Simulation summary

Within DFT-HSE06, Li_{Al}-Zn_{Al} in wurtzite AlN (charge -1, spin 1, about Cs symmetry, nucleus: Zn with 4 N at 1.98 to 2.04 Å, part of the defect, 3.16 Å from the atom with the most spin) (remark: the isotropic part lacks core polarization) is found to have an isotropic part of the zinc-67 hyperfine coupling of -11.7 MHz and a ⁶⁷Zn anisotropic hyperfine constant b (A∥ = a + 2b) of -1.74 MHz.
N_{O}-S_{O} in wurtzite ZnO (charge 0, spin 1/2, about Cs symmetry, nucleus: Zn with 3 O at 1.96 to 1.99 Å and 1 N at 1.97 Å, 1.97 Å from the atom with the most spin, mean of 2 alike) was studied in DD-PBE0 on HSE06 geometries (remark: the isotropic part lacks core polarization), where its isotropic part of the zinc-67 hyperfine coupling equals -4.74 MHz and its ⁶⁷Zn anisotropic hyperfine constant b (A∥ = a + 2b) equals 4.51 MHz.
Li_{Zn}-Mg_{Zn} in InGaZnO4 [#10] (Ga and Zn ordered in rows, charge +1, spin 1, about Cs symmetry, nucleus: Zn with 4 O at 1.96 to 2.04 Å, 2.04 Å from the atom with the most spin, mean of 2 alike) was studied in DD-PBE0 on HSE06 geometries (remark: the isotropic part lacks core polarization), where its isotropic part of the zinc-67 hyperfine coupling equals -6.57 MHz and its ⁶⁷Zn anisotropic hyperfine constant b (A∥ = a + 2b) equals -0.35 MHz.
Within r2SCAN on HSE06 geometries, Li_{Ga}-Zn_{Ga} in beta-Ga2O3 (charge 0, spin 1/2, on the Ga site with 4 O at a mean 1.84 Å and the Ga site with 4 O at a mean 1.84 Å, about C1 symmetry, nucleus: Zn with 4 O at 1.87 to 2.13 Å, part of the defect, 3.2 Å from the atom with the most spin) (remark: the isotropic part lacks core polarization) is found to have an isotropic part of the zinc-67 hyperfine coupling of -9.96 MHz and a ⁶⁷Zn anisotropic hyperfine constant b (A∥ = a + 2b) of -0.87 MHz.
Within r2SCAN on HSE06 geometries, Zn_{Al}-V_{O} in α-Al2O3 (charge 0, spin 1/2, about C1 symmetry, nucleus: Zn with 4 O at 1.96 to 2.17 Å, part of the defect and with the most spin) (remark: the isotropic part lacks core polarization) is found to have an isotropic part of the zinc-67 hyperfine coupling of 224 MHz and a ⁶⁷Zn anisotropic hyperfine constant b (A∥ = a + 2b) of 11.7 MHz.
Within DFT-HSE06, Mg_{Ga}-Zn_{Ga} in zinc blende GaP (charge -1, spin 1/2, about Cs symmetry, nucleus: Zn with 4 P at 2.34 to 2.40 Å, part of the defect, 2.36 Å from the atom with the most spin) (remark: probably depends on the cell's size; the isotropic part lacks core polarization) is found to have an isotropic part of the zinc-67 hyperfine coupling of -18.5 MHz and a ⁶⁷Zn anisotropic hyperfine constant b (A∥ = a + 2b) of 3.44 MHz.
Zn on C's site in C [Fd-3m] (charge 0, spin 1, about C2v symmetry, nucleus: Zn with 4 C at 1.78 to 1.84 Å, part of the defect, 1.84 Å from the atom with the most spin) was studied in PBEsol on HSE06 geometries (remark: the isotropic part lacks core polarization), where its isotropic part of the zinc-67 hyperfine coupling equals -12.6 MHz and its ⁶⁷Zn anisotropic hyperfine constant b (A∥ = a + 2b) equals -10.8 MHz.